When tetragonal TiCu2Pd (space group P4/mmm) is calculated with WC (remark: doubtful: it includes the strain energy of another functional's geometry), the energy of mixing from TiPd3 and TiCu3 in the Pm-3m structure is 21.08 meV/atom.